* fluorinated ($\bar{1}$11) facet of m-HfO$_{2}$ (θ_F = 18.3 nm⁻²), surface Hf atom (bonded to 4 F and O, and to 2 N of the adsorbate; 0.1 Å below the adsorbate-free surface's top heavy atom) beside intact adsorbed SiMe2(NMe2)2, surface coverage 0.76 nm⁻²: HSE06 ΔSCF on r²SCAN+rVV10 geometries (remark: its lab check passed, but had no case like this; the surface is metastable, as it has a lower form; a bond of the surface opens; less sure for a transition metal in a compound) ΔBE(Hf 4f7/2) vs. the substrate peak 1.15 eV